Calculations on platinum substituting for aluminum (PtAl) in AlN (aluminium nitride) (charge +2, spin 1/2, about Cs symmetry, nucleus: Al with 4 N at 1.87 to 1.96 Å, 3.25 Å from the atom with the most spin, mean of 2 alike) with r2SCAN on HSE06 geometries (remark: the isotropic part lacks core polarization) yield a ²⁷Al isotropic hyperfine coupling constant of 5.77 MHz and an axial part b of the aluminum-27 hyperfine interaction (A∥ = A_iso + 2b) of 0.81 MHz.
With PBEsol on HSE06 geometries, we obtain for the complex formed by gallium substituting for aluminum and magnesium substituting for aluminum (GaAl–MgAl) in theta-aluminium oxide (charge +1, spin 1, on the Al site with 4 O at a mean 1.77 Å and the Al site with 6 O at a mean 1.93 Å, about C1 symmetry, nucleus: Al with 4 O at 1.73 to 1.83 Å, 3.56 Å from the atom with the most spin) (remark: the isotropic part lacks core polarization) a ²⁷Al isotropic hyperfine coupling constant of -7.51 MHz and an axial part b of the aluminum-27 hyperfine interaction (A∥ = A_iso + 2b) of 0.30 MHz.